Calculated properties

Substitutional Zr on the W site in CN2VW2 in P-6m2, No. 187 (1 in every 8 substituted) was studied in TASK, where its density of states within about 0.4 eV of the Fermi level equals 0.203 states/eV per atom. Substitutional S on the Br site (site 2 of 3) in Br3CuFeI in P1, No. 1 (1 in every 12 substituted) was studied in r2SCAN+rVV10 (remark: doubtful: it includes the strain energy of another functional's geometry), where its substitution energy equals 1.43 eV. Within hybrid DFT (HSE06), Ni2Zr3Ge4 in C2/m is found to have a density of states within about 0.2 eV of the Fermi level of 0.349 states/eV per atom. The (001) surface of Ta4Au in Fmmm (11.3 Å film) was studied in DFT (PBEsol), where its density of states within about 0.2 eV of the Fermi level equals 0.849 states/eV per atom. Within hybrid DFT (HSE06), Pt2Te in C2/m, No. 12 is found to have a density of states within about 0.4 eV of the Fermi level of 0.370 states/eV per atom. The (100) surface of Zr2Ni2Sn in P42/mnm (10.5 Å film) was studied in r2SCAN+rVV10, where its density of states within about 0.2 eV of the Fermi level equals 0.697 states/eV per atom. The (100) facet of Au2Se4SiSr in I222, No. 23 (16.4 Å thin film) was studied in HISS (remark: doubtful: it includes the strain energy of another functional's geometry), where its surface energy equals 0.40 J/m². Within r2SCAN50, MoTe6W2 in P-6m2, No. 187 is found to have a calculated widest gap near the Fermi level of 2.604 eV and a calculated gap between filled and empty levels of 2.604 eV.